Crystal; Space group; Theory; Calculated E_g [eV]
triclinic Al₆Co₆VNb₄TaLi₆; P1, no. 1; hybrid DFT (HSE06); 0.59